First-principles data

Calculations on NaAg2TaTe4 in #111 with r2SCAN+rVV10 yield a mass per unit volume of 5.14 g/cm^3, a decomposition energy (negative if stable) of 67 meV/atom and a cohesive energy Ec of 3.58 eV per atom.
Calculations on U3Rh3Sb4 in #220 with DFT (PBE) yield a mass per unit volume of 11.31 g/cm^3, a decomposition energy (negative if stable) of -47 meV/atom, a cohesive energy Ec of 5.20 eV per atom and a density of states at the Fermi level of 1.78 per eV per atom.
With r2SCAN+rVV10, we obtain for LaCrOS2 in Pnma a total magnetic moment per atom of 0.60 μB per atom.
Calculations on α-FeF3 (element: Fe) with r2SCAN+U+V (U and V by linear response) yield a largest magnetic moment on any atom calculated with r2SCAN+U+V of 4.10 μ_B.
Calculations on GdTiSi in #129 with r2SCAN+rVV10 yield a formation enthalpy of -0.74 eV per atom.
As measured, Fe3O4 (Fd-3m) has a saturation moment per atom of 0.586 μB (approximate). Calculations on Fe3O4 in #74 with r2SCANh yield a total magnetic moment per atom of 0.07 μB per atom.
With r2SCAN+U, we obtain for La4Co3O10 in #42 (remark: the magnetic order is undecided) a highest magnetic moment on any atom of 2.25 μ_B, a spontaneous magnetization of 0.39 T, a spin polarization ratio at the Fermi energy (absolute value) of 100 % and an energy advantage of parallel spin alignment over the best alternative arrangement of 0.0 meV per magnetic atom.
Calculations on Fe6ZnGa in #225 with r2SCAN meta-GGA yield a highest magnetic moment on any atom of 2.67 μ_B, a spontaneous magnetization of 1.83 T, a spin polarization ratio at the Fermi energy (absolute value) of 58 % and an energy advantage of parallel spin alignment over the best alternative arrangement of 144 meV per magnetic atom.
Calculations on Cr3Ir4O14 in #136 with r2SCAN+U yield a cell volume per atom of 10.3 Å3/atom.
With r2SCAN meta-GGA, we obtain for AgF2 in #64 (species: F2) an energy liberated on incorporation of F2 of 1.48 eV per molecule and a first-step gravimetric F2 capacity of 6.5 %.
Calculations on EuCN2 in #58 with r2SCAN+rVV10 yield a highest magnetic moment on any atom of 6.74 μ_B, a spontaneous magnetization of 1.32 T and an energy advantage of parallel spin alignment over the best alternative arrangement of 4 meV per magnetic atom.
With DFT (PBE), we obtain for Sc2Ti5B6N4 in #166 a bulk modulus K of 245 GPa.
Calculations on Ti2FeN in #194 with r2SCAN meta-GGA yield a total magnetic moment per atom of 0.28 μB per atom.
With DFT (PBE), we obtain for MnNiPtCu in #47 a mass per unit volume of 11.84 g/cm^3, a decomposition energy (negative if stable) of 39 meV/atom, a cohesive energy Ec of 4.63 eV per atom and a density of states at the Fermi level of 0.50 per eV per atom.
With r2SCAN+rVV10, we obtain for NaAg2TaS4 in #121 a formation enthalpy of -0.79 eV per atom.
With r2SCAN+U+rVV10, we obtain for TlMnO2(OH)·H2O in #5 a highest magnetic moment on any atom of 2.56 μ_B, a spontaneous magnetization of 0.00 T and an energy advantage of parallel spin alignment over the best alternative arrangement of -1 meV per magnetic atom.
Calculations on Cs2ThBr6 in #225 (compare: mixture) with RPBE against the same mixture yield an E_RPBE(compound) − E_RPBE(competing-phase mixture) of -169 meV/atom.
Calculations on Fr4SnPo2Se in #15 with r2SCAN+rVV10 yield a mass per unit volume of 6.26 g/cm^3 and a decomposition energy (negative if stable) of 51 meV/atom.
Calculations on Cs2Mn3F8 in #164 with r2SCAN+U yield a mass per unit volume of 3.44 g/cm^3.
With PBE0, we obtain for Na2Sr2NCl3 in R-3m a calculated minimum direct band gap of 3.71 eV and a mass per unit volume of 3.14 g/cm^3.
Calculations on LiSr2OsO6 in #87 with r2SCAN meta-GGA yield a decomposition energy per O2 released of 3.05 eV per molecule and a mass loss as O2 in the first decomposition step of 2.7 %.
With r2SCAN+U+rVV10, we obtain for HgMnWBr7 in C2/m a formation enthalpy of -0.76 eV per atom.
Calculations on KSc(C2O4)2·2H2O in #180 with r2SCAN+rVV10 yield a formation enthalpy of -1.62 eV per atom.
With the RPA on formation and cohesion (on PBEsol's orbitals), we obtain for Zr2Co3Si in #194 (remark: from hcp Zr and ferromagnetic hcp Co) a RPA formation energy of -0.58 eV per atom.
With r2SCAN+D4, we obtain for AuGaCl5 in #21 (spin-unpolarized) a cell volume per atom of 33.3 Å3/atom.
Calculations on GdIr4Sn in #216 with r2SCAN meta-GGA yield a cell volume per atom of 17.7 Å3/atom.
With r2SCAN+rVV10, we obtain for K2NiBr6 in #225 a mass per unit volume of 4.08 g/cm^3, a decomposition energy (negative if stable) of 41 meV/atom and a cohesive energy Ec of 2.83 eV per atom.
Calculations on KAgPdBr6 in R3 with HSE06 hybrid DFT yield a calculated Eg of 0.86 eV.
With r2SCAN+rVV10, we obtain for FeTa2S6 in #8 a total magnetic moment per atom of 0.00 μB per atom.
Calculations on NaLaO2 in I41/amd with r2SCAN+rVV10 yield a total magnetic moment per atom of 0.00 μB per atom.
Calculations on Fe3Sn2Sb in #191 with DFT (PBE) yield a formation enthalpy of 0.04 eV per atom.
Experimentally, OsO2 (P42/mnm) has a formation enthalpy of -70.4 kcal/mol, or -1.02 eV/atom (298 K). Calculations on OsO2 in #60 with DFT (PBEsol) yield a formation enthalpy of -0.97 eV per atom.